* CoTi₆P₂ in P6̄2m: DFT (r2SCAN) d(log moment)/d(log volume) 8.48, bulk modulus 155 GPa